## Al6Ag6YLa2 (Fmmm)
PET-OMat-S (machine-learned potential) results
shear modulus (Hill average): 20.73 GPa
Young's modulus (Hill average): 57.02 GPa
highest zone-centre vibration of the computed cell: 263.2 cm⁻¹
energy of mixing from YAg2Al2 and LaAg2Al2 in the I4/mmm structure: 2.028 meV/atom
Poisson's ratio (Hill average): 0.375
longitudinal speed of sound in a polycrystal: 4.119 km/s

## Ba2F5 (Ibam), Se substituting for F (site 2 of 3), 1 in 20
vdW-DF2 results
remark: doubtful: it includes the strain energy of another functional's geometry
substitution energy: -1.75 eV

## TaZr5Ge4 (P4/m), neutral Ge self-interstitial, vs. pure elements, 30 atoms/cell
PET-MAD-S 1.6 (machine-learned potential) results
formation energy: 0.41 eV

## In6As5Sb (P-1), neutral vacant In site (next to 6 As), cell size N_atoms = 24
GGA-PBEsol results
density of states within about 0.4 eV of the Fermi level: 0.542 states/eV per atom

## GaZn2Au (P4/mmm)
r²SCAN results
density of states within about 0.2 eV of the Fermi level: 0.248 states/eV per atom
mean Fermi velocity: 10.58 10⁵ m/s

## TiIrGe (Pnma), (010) surface, 5.9 Å film
r²SCAN+rVV10 results
density of states within about 0.2 eV of the Fermi level: 0.623 states/eV per atom

## ScY2MgC (P4/mmm), Hf-on-Sc substitution, sublattice concentration 1/6
HSE06 results
substitution energy: 0.10 eV

## CuGa2Te4 (P-42m), Bi substituting for Te, 1 in 16
GGA-PBEsol results
substitution energy: 0.67 eV

## As5P3 (P1)
HSE06+D3(BJ) results
calculated band gap: 0.34 eV

## NbZrCAs (P-3m1), neutral As antisite on the C site (next to 6 Zr), cell size N_atoms = 32
GGA-PBEsol results
density of states within about 0.4 eV of the Fermi level: 0.252 states/eV per atom

## Ni2Pd5 (I4/mmm), (100) face, 5.4-Å-thick slab
GGA-PBEsol results
remark: doubtful: the cells may differ in a second way, such as a distortion that only some of them made, so their differences needn't come from the stated change
work function: 5.01 eV

## Al3Rh4Mg (P4/mmm)
r²SCAN results
lattice constant a: 4.234 Å
lattice constant c: 6.007 Å